{"formula": "atomic Ti adsorbed on the Si-terminated (111) surface of TiSi₂ (Strukturbericht C54)", "case": "ideal cut, with a the shortest axis and c the longest", "xc": "RPBE + transition-state theory with r2SCAN vibrations", "remark": "the same calculation in r2SCAN missed its lab check on pure metals' adatoms; a lower path may exist; uses lower magnetic states in which it wasn't relaxed; another, rearranged cut of this plane is lower; the path runs obliquely to this direction", "lg D_defect (D in cm²/s, 300 °C, ⊥ [1̄10])": -15.1, "decimal logarithm of the thickness-weighted surface mass diffusivity δD in cm³/s at 100 °C, across [1̄10], in the stoichiometric crystal": -47.3, "decimal logarithm of the thickness-weighted surface mass diffusivity δD in cm³/s at 300 °C, across [1̄10], in the stoichiometric crystal": -34.0, "decimal logarithm of the thickness-weighted surface mass diffusivity δD in cm³/s at 400 °C, across [1̄10], in the stoichiometric crystal": -30.4}
{"formula": "Ag at the Σ27 (115)[1-10] symmetric tilt grain boundary in fcc Cu", "case": "solute concentration per unit boundary area: 1.0 nm⁻²", "xc": "r2SCAN", "remark": "this method missed its lab check; may depend on the cell's size", "segregation energy at the most stable site, relative to the most stable site in bulk Cu (negative = bound) [eV]": -0.49}
{"formula": "perovskite phase of CaHfO₃", "case": "P21/m film in (001) orientation, strained -1% along both in-plane directions, a ≤ b in the pseudocubic basis", "xc": "LDA", "remark": "not checked against measurements", "a-axis length [Å]": 3.898, "b-axis lattice constant [Å]": 3.898, "c-axis lattice constant [Å]": 3.968, "V/Z [Å3]": 60.25, "average inter-octahedral bond angle at the shared anions [°]": 144.4, "max(abs(α − 90°), abs(β − 90°), abs(γ − 90°)) [°]": 2.0}
{"formula": "gas-phase oxidative addition Ru(dmbd)(CO)2 + H2 → RuH2(dmbd)(CO)2", "case": "dmbd: 2,3-dimethylbutadiene", "xc": "transition-state theory with Eckart tunneling on ωB97M-V//ωB97X-D3(BJ)", "remark": "this method missed its lab check on rates; in ωB97M-V at 300 °C it's limited by collisions, so only an upper bound; a lower saddle may exist; overstated, as the saddle lies below the reactants; may be far slower at low pressure", "common logarithm of the limiting high-pressure reaction probability per collision at 100 °C": 0.0, "common logarithm of the limiting high-pressure reaction probability per collision at 200 °C": 0.0, "common logarithm of the limiting high-pressure reaction probability per collision at 300 °C": -0.1, "common logarithm of the limiting high-pressure reaction probability per collision at 400 °C": -0.4}
{"formula": "neon–vanadium neutral-atom pair in isolation", "case": "lowest-energy state found, separate α and β spatial orbitals", "xc": "scalar-relativistic r2SCAN", "net number of unpaired electrons at 2.6 Å": 5}
{"formula": "underdense amorphous InGaZnO₄ of density 5.24 g/cm³", "case": "O atom (bonded to 1 In and 2 Zn; 3.32 Å from the defect) at interstitial H (charge +1; as a hydroxyl; nearest metals Zn at 2.5 Å, Zn at 2.6 Å, Zn at 2.6 Å, In at 2.7 Å and In at 3.2 Å)", "xc": "LAK on r2SCAN geometries", "remark": "such values missed their lab check; a learned potential made the glass; includes a lasting rearrangement of the glass", "C_Q (e²qQ/h) of ¹⁷O [MHz]": 4.56}
{"formula": "gas-phase dissociation CF3CF=CHF⁺ → CF3CCHF⁺ (rearranged) + F", "case": "parent molecule: (Z)-1,2,3,3,3-pentafluoropropene", "xc": "ωB97M-V//ωB97X-D3(BJ)", "remark": "not checked against measurements", "dissociation energy (T = 0 K) [eV]": 2.50}
{"formula": "pristine Ru(0001)", "case": "reaction [C6H15O3Si]* + Ru(tmm)(CO)3 → [C6H15O3Si]Ru(tmm)(CO)2* + CO (Ru(tmm)(CO)3 = tricarbonyl(trimethylenemethane)ruthenium) at a full inhibitor layer of trimethoxy(propyl)silane (bound by Si(nPr)(OMe)3 → SiC6H15O3* + ½ H2; 1.9 per nm²), 1.57 nm² periodic slab model", "xc": "r2SCAN+rVV10", "remark": "not checked against measurements; the separated products may be too high", "overall reaction energy, separated reactants to separated products [eV]": 1.16}
{"formula": "gas-phase dissociative electron attachment e⁻ + GaMe(OH)2 → Ga(OH)2 + CH3⁻", "xc": "PBE0-D3(BJ)//ωB97X-D3(BJ)", "remark": "not checked against measurements", "0 K thermochemical threshold energy [eV]": 3.21}
{"formula": "a-HfO₂ (6.7 OH/nm²)", "case": "Cl atom (in Cl5Si2; bonded to Si; one of 5 alike) of reacted Si2Cl6 (split into Cl5Si2 (on O) and Cl (with no bond to the surface)), adsorbate coverage of 0.84 per nm²", "xc": "r2SCAN ΔSCF on r2SCAN+rVV10 geometries", "remark": "not checked against measurements; one small patch, and a learned potential made the glass; other products may be lower", "Cl 2p3/2 core-level shift with respect to Si-bound Cl in gaseous Si₂Cl₆ [eV]": -1.71, "Cl 2p3/2 XPS shift due to initial-state effects, relative to Si-bound Cl in Si₂Cl₆ vapor [eV]": -0.87, "Cl 2p3/2 final-state shift (screening part only) vs. Si-bonded Cl in Si₂Cl₆(g) [eV]": -0.84}
{"formula": "SiH₃N(CH₃)₂(ads) → N(CH₃)₂(ads) + SiH₃(ads) on Si-terminated t-WSi₂(112)", "xc": "optB88-vdW//rev-vdW-DF2", "remark": "the same calculation in rev-vdW-DF2 missed its lab check", "transition-state energy relative to the adsorbed reactant [eV]": 0.64, "E_a,app (from the gas-phase reactant) [eV]": -0.69}
{"formula": "gas-phase dissociative electron attachment e⁻ + GeCl3(NEt2) → GeCl2(NEt2) + Cl⁻", "xc": "r2SCAN-D4//ωB97X-D3(BJ)", "remark": "not checked against measurements", "0 K thermochemical threshold energy [eV]": 0.04}
{"formula": "monoclinic HfO₂, space group P21/c, with Y on 3.12% and Ta on 3.12% of cation sites", "case": "cell and ions relaxed to zero stress, single Hf₃₀YTaO₆₄ SQS cell", "xc": "r2SCAN", "remark": "not checked against measurements", "energy relative to the polar orthorhombic Pca2_1 phase [meV per formula unit]": -57.8}
{"formula": "Pca2_1 ZrO₂ (100) slab in vacuum (6 cation layers)", "case": "c as the polar axis, uptake of 1 HCl per surface in a 26 Å² cell", "xc": "r2SCAN+rVV10", "remark": "not checked against measurements", "mean cation–anion bond length in cation layer 1 (numbered from the surface, average of the two faces) [Å]": 2.159, "mean cation–anion bond length in cation layer 2 (numbered from the surface, average of the two faces) [Å]": 2.137, "mean cation–anion bond length in cation layer 3 (numbered from the surface, average of the two faces) [Å]": 2.143}
{"formula": "amorphous phase of In-Ga-Zn-O with 1:3:2 cation stoichiometry", "case": "O atom (neighbours Ga at 1.80 Å (which has 4 O), Ga at 1.82 Å (3 O), In at 2.16 Å (6 O); 2.61 Å from the defect) at an O vacancy holding one H (charge +1; as H on metal; the missing O was bonded to 1 In and 2 Ga; nearest metals Ga at 1.9 Å, Ga at 1.9 Å, In at 2.7 Å, Zn at 3.4 Å and In at 3.5 Å)", "xc": "r2SCAN ΔSCF", "remark": "not checked against measurements; a learned potential made the glass; without the cell's charged background, about 0.2 eV higher per unit of positive charge", "O 1s core-level binding energy shift relative to the O average in the defect-free film [eV]": 0.29}
{"formula": "a shorted capacitor of polar (Pca21) Hf0.5Zr0.5O2 (001) between W(110) electrodes", "case": "8 cation planes thick, ordered alloy, bcc W strained to fit the film, abrupt single-domain model, polarization counted from cubic fluorite, with W in place of all the outermost cations and 1 O added for each outermost cation at its top interface", "xc": "LDA on r2SCAN+rVV10 geometries", "remark": "not checked against measurements; such voltages were far off in lab checks, mostly with the wrong sign", "V_bi at D = 0 (top electron barrier minus bottom) [V]": 0.07}
{"formula": "gas-phase fragmentation of Zr(OH) into atomic zirconium and OH", "xc": "B2GP-PLYP-D3(BJ)//ωB97X-D3(BJ)", "remark": "not checked against measurements; spin-contaminated; an atom's spin-orbit lowering may be too small", "bond cleavage energy at 0 K [eV]": 5.16}
{"formula": "a-SrTiO₃", "case": "reaction Ti-O + H2O → Ti-OH + H-O of one molecule with one Ti-O bond, single reaction site chosen for low E_product, 1.96 Å bond, first shell of attacked Ti: 5 O, of leaving O: 2 Ti and 1 Sr, θ at O = 103° and 121° relative to the bond", "xc": "r2SCAN on r2SCAN+rVV10 geometries", "remark": "the same calculation in r2SCAN+rVV10 missed its lab check on reaction energies; a learned potential made the glass; other bonds change too; the search is unsure in glasses with a metal; the attacked bond doesn't fully break", "energy of reaction from the separated gas molecule and glass, negative when energetically favored [eV]": -1.14}
{"formula": "the gas-phase dissociation Sn(NH2)2 → Sn(NH2) + NH2", "xc": "r2SCAN-D4//ωB97X-D3(BJ)", "remark": "not checked against measurements", "bond cleavage energy at 0 K [eV]": 3.08}
{"formula": "zinc blende Al0.75Sc0.25N with Mg on 2.08% of the cation sites and O on 2.08% of the anion sites", "case": "stress-free, one quasi-random Al35Sc12MgN47O cell", "xc": "r2SCAN+rVV10", "remark": "the same calculation in HSE06 missed its lab check", "calculated band-gap energy (counting any defect levels) [eV]": 3.24}
{"formula": "La_Hf–V_O pair at the 180° (100) DW in polar o-phase HfO₂ (Pca2_1)", "case": "tetragonal mode preserved across the wall, polar layers in registry, charge state +1, defect pair at (0.5, 0, 0.5) and (0.25, -0.25, 0.75) in the nonpolar parent cell, 3-fold coordinated O site, one pair per 51 Å² of wall, wall motion with O remaining inside its cation tetrahedron", "xc": "LDA on r2SCAN+rVV10 geometries", "remark": "not checked against measurements; depends on the cell's width", "domain-wall propagation barrier in the absence of the defect, at equal wall area [eV]": 0.316}
{"formula": "the reaction C2H4* → 2 CH2* on Co(0001)", "xc": "harmonic transition-state theory on optB88-vdW//rev-vdW-DF2", "remark": "the same calculation in rev-vdW-DF2 missed its lab check on barriers", "decadic logarithm of the forward rate coefficient in s⁻¹ at 200 °C": 3.2, "decadic logarithm of the forward rate coefficient in s⁻¹ at 300 °C": 4.9, "decadic logarithm of the forward rate coefficient in s⁻¹ at 400 °C": 6.2, "log10 of the reverse rate constant in s⁻¹ at 300 °C, per site at unit coverages": 8.2, "log10 of the reactive sticking probability at 300 °C": -2.6}
{"formula": "oxygen-for-tellurium substitution paired with a neighbouring tellurium vacancy within the same tellurium sublayer of free-standing 1L 2H-MoTe₂", "xc": "rev-vdW-DF2", "remark": "a lower bound, as the guest's own compounds aren't counted; not checked against measurements", "ΔE_f, neutral charge state, Mo-rich, O supplied by O₂ gas [eV]": -0.15, "ΔE_f, neutral charge state, Te-rich, O supplied by O₂ gas [eV]": 0.38}
{"formula": "process TiBr(g) + e⁻ → Ti⁺(g) + Br(g) + 2e⁻", "xc": "B2GP-PLYP-D3(BJ)//ωB97X-D3(BJ)", "remark": "not checked against measurements; includes a large, rough spin-orbit shift", "0 K thermochemical threshold energy [eV]": 10.47}
{"formula": "AlN(0001) with 3/4 ML NH₂ and 1/4 ML NH₃ on the top-layer Al atoms", "case": "bis(cyclopentadienyl)ruthenium adsorbed, 1.00 nm² periodic slab model", "xc": "rev-vdW-DF2//r2SCAN+rVV10", "remark": "not checked against measurements; the polar slab has an unscreened field", "energy change on adsorption of the intact molecule (negative if bound) [eV]": -0.47}
{"formula": "wurtzite GaN alloyed with Lu at 8.33% of the cation sites", "case": "(0001)-oriented film at -1% biaxial strain, single Ga₄₄Lu₄N₄₈ special quasirandom structure", "xc": "r2SCAN+rVV10", "remark": "not checked against measurements", "cell length a [Å]": 3.189, "c-axis lattice parameter [Å]": 5.237}
{"formula": "germanium", "sg": "#227", "case": "As substituting for Ge at an intrinsic stacking fault (ISF) on (111), in the q = +1 charge state", "xc": "r2SCAN", "arsenic Bader net charge at the nearest site to the fault plane [e]": -0.45, "nearest-neighbor distance of As on the site nearest the fault plane [Å]": 2.504, "QTAIM charge of As at a site remote from the fault [e]": -0.45, "shortest bond length of As in the bulk-like region away from the fault [Å]": 2.505}
{"formula": "argon–indium neutral-atom pair in isolation", "case": "energetically most favorable electronic state identified", "xc": "scalar-relativistic r2SCAN", "highest occupied one-electron energy level at an internuclear separation of 0.25 Å [eV]": -3.17, "highest occupied one-electron energy level at an internuclear separation of 0.3 Å [eV]": -2.97, "highest occupied one-electron energy level at an internuclear separation of 0.35 Å [eV]": -4.80, "highest occupied one-electron energy level at an internuclear separation of 0.4 Å [eV]": -2.24, "highest occupied one-electron energy level at an internuclear separation of 0.45 Å [eV]": -2.13, "highest occupied one-electron energy level at an internuclear separation of 0.5 Å [eV]": -2.29}
{"formula": "magnesium oxide", "case": "Cu at the Mg position (CuMg), most stable geometry for each charge state", "xc": "HSE06", "remark": "not checked against measurements", "acceptor ionization energy (0/1−) [eV]": 3.80, "d(E_T − E_V)/dp, 0/-1 level [meV/GPa]": 27, "∂(E_CBM − ε(0/-1))/∂P [meV/GPa]": 37}
{"formula": "a-HfO₂ on a-Al₂O₃", "case": "Al atom (bonded to 5 O at 1.79 to 2.19 Å; 1.7 Å from the defect's centre; 2.0 Å into the amorphous Al2O3 from the interface) at an O vacancy (charge +2; 0.3 Å into the amorphous Al2O3 from the interface) in a stack", "xc": "HSE06 ΔSCF", "remark": "atoms' shifts narrowly missed their lab check; one small model of the interface; includes a wider rearrangement of the stack; atoms move off their sites; the defect has rebonded away from its first site; the frozen core made Al's shifts 12% off in test molecules", "Al 2p binding energy shift with respect to the same atom without the defect [eV]": 0.50}
{"formula": "gas-phase reaction ZnMeCl → ZnCl + Me", "xc": "ωB97M-V//PBE0-D3(BJ)", "remark": "this method missed its lab check", "BDE at 298 K [kJ/mol]": 317.0, "reaction Gibbs energy, Δ_rG, at T = 298 K and p = 1 bar [kJ/mol]": 272, "reaction Gibbs energy, Δ_rG, at T = 500 K and p = 1 bar [kJ/mol]": 241, "reaction Gibbs energy, Δ_rG, at T = 700 K and p = 1 bar [kJ/mol]": 210}
{"formula": "neutral Cl loss channel in DEA to gaseous CuCl(OH₂) leaving Cu(OH₂)⁻ as a loosely bound complex", "xc": "B2GP-PLYP-D3(BJ)//ωB97X-D3(BJ)", "remark": "not checked against measurements", "0 K thermochemical threshold energy [eV]": 3.39}